[r2SCAN with a full core hole] amorphous InGaZnO4 (cooled at 3 K/ps), O atom (neighbours Ga at 1.83 Å (which has 4 O), Ga at 1.87 Å (5 O), In at 2.22 Å (5 O); 3.32 Å from the defect) at an O vacancy (charge 0; the missing O was bonded to 2 In and 1 Zn; nearest metals In at 1.8 Å, In at 1.9 Å, Zn at 2.0 Å, Ga at 3.0 Å and Zn at 3.4 Å), 1 eV broadening, energy scale calibrated to ZnO's measured peak (remark: not checked against measurements; a learned potential made the glass): O K-edge σ_abs at peak 1 of 3 = 0.82 Mb, X-ray absorption cross-section σ at the 2nd of 3 O K-edge peaks = 1.03 Mb, O K-edge absorption cross section at the 3rd of 3 peaks = 0.48 Mb
[HISS] GaN, gold on the gallium site (Au_Ga), N↑ − N↓ equivalent to 2 μB at q = 0 and 1 μB at q = -1: configuration coordinate displacement ΔQ for the 0/-1 transition = 2.67 amu^½ Å, largest single-atom relaxation between charge states 0 and -1 = 0.16 Å
[transition-state theory on HSE06-D3(BJ)//r2SCAN+rVV10] clean Si(001)-(2×1) surface, reaction GeH3CH3(g) → GeH2CH3* + H* (dissociative adsorption) at neighbouring atoms of two dimers in one row (bare Si and bare Si), 2.36 nm² surface cell (remark: r2SCAN+rVV10 missed its lab check on barriers): log10 of the rate constant in s⁻¹ from the adsorbed state at 800 °C = 10.3, log10 of the rate constant in s⁻¹ from the adsorbed state at 1000 °C = 10.6
[r2SCAN+rVV10] bare ruthenium(0001), reaction [C4H10O3P]H* + MoCl5 → [C4H10O3P]MoCl4* + HCl at a full inhibitor layer of butylphosphonic acid (bound by BuPO3H2 → PC4H10O3* + ½ H2; 5.7 per nm²), 1.57 nm² supercell (remark: not checked against measurements; from a constrained structure, not a true saddle; the adsorbed precursor is ionized, so this holds only at about one per cell; the reference layer relaxed to a lower form): ETS − EIS, with the adsorbed state as initial state (IS) = 4.17 eV
[DFT (r2SCAN)] Ge-doped ZnO (P63mc, 1.39% of Zn sites substituted, 5.9×10²⁰ cm⁻³), periodic charge-neutral doping, pristine r2SCAN lattice constants, SOC not included (remark: the same calculation in HSE06 missed its lab check): computed change in Eg with doping (host-like valence edge to host-like conduction edge) = -0.096 eV
[r2SCAN molecular dynamics] rearranged form of amorphous SiO2 with F, one impact of a neutral 50 eV Ar atom, incident along the normal, aimed at a point 0.1 Å from the middle of the widest gap between the top atoms, on a line that passes 1.84 Å from F 0.5 Å below the top and 1.56 Å from O 1.2 Å below the top, slab at 0 K, depths below the host's highest atom, negative above it (remark: one trajectory, not a mean; a learned potential made the glass): potential energy gained by the system at time 0.8 fs = -0.02 eV, potential energy gained by the system at time 5 fs = 0.08 eV, potential energy gained by the system at time 9.2 fs = 0.83 eV, potential energy gained by the system at time 13.5 fs = 3.53 eV, potential energy gained by the system at time 17.9 fs = 6.84 eV, potential energy gained by the system at time 22.5 fs = 5.49 eV
[rev-vdW-DF2] breakup of surface-bound SiH2CH3 into surface-bound SiHCH3 and H fragments on (021)-oriented, Si-terminated C49 TiSi2 (crystal axes chosen so that a < c < b) (remark: not checked against measurements): ΔE_rxn (species adsorbed separately) = -0.07 eV
[DFT (r2SCAN)] amorphous phase of In-Ga-Zn-O with 3:2:1 cation stoichiometry, O atom (bonded to 2 In, 1 Ga and 1 Zn at 2.00 to 2.35 Å), melt-quench model no. 2, without defects (remark: such values missed their lab check; a learned potential made the glass): ¹⁷O quadrupolar coupling constant C_Q = 3.99 MHz, EFG asymmetry parameter η = 0.35
[DFT (LDA)] Zn-Si co-doped wurtzite GaN with 4.17% Zn and 4.17% Si on the cation sites, 0 GPa, Ga44Zn2Si2N48 quasirandom supercell, single configuration, one polar domain (remark: the same calculation in r2SCAN+rVV10 missed its lab check): d33 = 2.7 pm/V, d31 = -1.5 pm/V, d15 = -3.3 pm/V, film piezoelectric modulus d33,f under substrate clamping, along c = 1.98 pm/V
[TASK] a Ge vacancy near the interface of pseudomorphic Si0.5Ge0.5 on Si(001), 3.5 Å into the Si0.5Ge0.5 from interface 1, at a site bonded to 2 Ge + 2 Si (remark: one site in one model; a nearby site is lower; a lower state of another sort isn't counted; the same calculation in HSE06 missed its lab check): 0/-1 CTL relative to the Si0.5Ge0.5 VBM = 0.18 eV
[r2SCAN+rVV10] orthorhombic antipolar ZrO2 (space group No. 61, Pbca) containing aluminum on 6.25% of its cation sites and charge-balancing oxygen vacancies on 1.56% of its O sites, -2% biaxial strain relative to the polar phase's (001) plane, lowest-energy orientation for this phase, one Zr30Al2O63 SQS cell: mean atomic charge of Al from Bader analysis = 2.59 e, mean atomic charge of Zr from Bader analysis = 2.68 e, mean atomic charge of O from Bader analysis = -1.36 e
[DFT (PBEsol)] CaF2-type NiSi2, rhenium on the nickel site (Re_Ni) (remark: not checked against measurements): change in defect formation energy at -1.5% volumetric strain under hydrostatic deformation = 76 meV, change in defect formation energy at +1.5% volumetric strain under hydrostatic deformation = -69 meV, ΔEf at -2% biaxial strain in the (001) plane = 124 meV, ΔEf at +2% biaxial strain in the (001) plane = -5 meV, strain-induced shift in formation energy, uniaxial stress along [100], ε = -1% = 14 meV, strain-induced shift in formation energy, uniaxial stress along [100], ε = +1% = -2 meV
[CCSD(T)//ωB97X-D3(BJ)] gas-phase ion-pair formation e⁻ + CF3COMe → CF3⁻ + CH3CO⁺ + e⁻, parent molecule: 1,1,1-trifluoroacetone (remark: not checked against measurements): 0 K thermochemical threshold energy = 8.80 eV
[ωB97M-V//ωB97X-D3(BJ)] gaseous ZnCl(OH2), name: aquachlorozinc (remark: not checked against measurements): adiabatic ionization energy = 6.71 eV
[r2SCAN+rVV10] bare molybdenum(110), 1-octanethiol adsorbed, 1.54 nm² supercell: shortest distance from the molecule's S to the surface's Mo = 2.42 Å, Bader charge of the adsorbate = -0.33 e
[ωB97M-V/SMD//B3LYP-D4 with 12 explicit outer waters] aqueous [Ni(C6H4NO2)(H2O)4]⁺, octahedral, triplet, ligand bound by 1 carboxyl O and 1 ring N; ligand, in any protonation state: picolinate: total IAO charge of the explicit outer hydration shell = 0.16 e
[ωB97M-V//PBE0-D3(BJ)] gas-phase reaction AsEt3 + NH3 → AsEt2(NH2) + C2H6 (remark: not checked against measurements; the barrier from the reactants' complex may be much higher): ΔH‡ (298 K), one step, relative to separated reactants = 259.1 kJ/mol, apparent Gibbs free energy barrier of the single step at 298 K and 1 bar, relative to infinitely separated reactants = 304 kJ/mol, apparent Gibbs free energy barrier of the single step at 500 K and 1 bar, relative to infinitely separated reactants = 334 kJ/mol, apparent Gibbs free energy barrier of the single step at 700 K and 1 bar, relative to infinitely separated reactants = 363 kJ/mol
[transition-state theory on rev-vdW-DF2 on r2SCAN+rVV10 geometries] one He atom on free-standing graphene with a six-atom hole (one ring) whose 6 rim atoms each carry one H (remark: not checked against measurements; rough, by a factor of ten or more; no tunnelling): log10 k (through-sheet barrier-crossing rate k in s⁻¹ per opening, from gas at 1 bar, 25 °C) = -1.3, log10 k (through-sheet barrier-crossing rate k in s⁻¹ per opening, from gas at 1 bar, 400 °C) = 3.3
[ωB97X-D3(BJ)] gaseous HfS⁻, doublet, anion of: hafnium monosulfide: Hirshfeld atomic charge of Hf = -0.33 e, Hirshfeld atomic charge of S = -0.67 e, Hirshfeld spin population ρ_spin(Hf) = 1.01, Hirshfeld spin population ρ_spin(S) = -0.01
[DFT (r2SCAN)] gallium zinc oxide (amorphous, 1 Ga per 2 Zn), O atom (bonded to 2 Ga and 2 Zn; 3.71 Å from the defect) at an O vacancy (charge +2; the missing O was bonded to 1 Ga and 2 Zn; nearest metals Zn at 2.5 Å, Zn at 2.5 Å, Ga at 2.9 Å, Ga at 3.1 Å and Ga at 3.4 Å) (remark: not checked against measurements; a learned potential made the glass; includes a lasting rearrangement of the glass; without the cell's charged background, about 0.2 eV higher per unit of positive charge; with the core hole its sign may differ): initial-state O 1s core-level binding energy shift relative to the O average in the defect-free film = 1.01 eV, initial-state ΔBE(O 1s) vs. the same atom without the defect = 0.14 eV
[HSE06 ΔSCF on r2SCAN+rVV10 geometries] OH-terminated amorphous Al2O3 (7.2 OH nm⁻²), surface O atom (bonded to H and Al, and to Al of the adsorbate; level with the adsorbate-free surface's top heavy atom) beside intact adsorbed Al(NMe2)3, θ = 0.90 nm⁻² (remark: its lab check passed, but had no case like this; one small patch, and a learned potential made the glass; the surface is metastable, as it has a lower form; at best metastable, as a reacted form is lower; a bond of the surface opens): O 1s BE (vs. E_vac of the adsorbate-free surface, one-point calibration to experiment) = 538.21 eV, oxygen 1s core-electron binding energy shift (ΔCEBE) from the same level in the substrate = 2.22 eV
[r2SCAN + Boltzmann transport with a constant mean free path] Hf2Al3 (Fdd2, orthorhombic), relaxed using the r2SCAN functional, c the shortest axis and b the longest (remark: this method missed its lab check): low-field Hall coefficient R0 for H ∥ a at T = 295 K = 4.47 ×10⁻¹⁰ m³/C, weak-field ordinary Hall coefficient at 295 K with the magnetic field along the b axis = 2.96 ×10⁻¹⁰ m³/C, 295 K low-field ordinary Hall coefficient (B along c, electrons negative, holes positive) = 5.83 ×10⁻¹⁰ m³/C, directionally averaged low-field Hall coefficient R0 at T = 295 K = 4.42 ×10⁻¹⁰ m³/C
[rev-vdW-DF2] CH3NCC(CH2)O adsorbate on Ni-terminated δ-Ni2Si(100) (lattice axes b < a < c) (remark: this method missed its lab check): formation energy referenced to gas-phase CH4, H2O, NH3 and H2 = 4.69 eV
[DFT (r2SCAN)] cubic perovskite SrTiO3, fluorine interstitial (F_i): net atomic charge of F from Bader analysis, defect charge state +1 = -0.82 e, net atomic charge of F from Bader analysis, defect charge state -1 = -0.79 e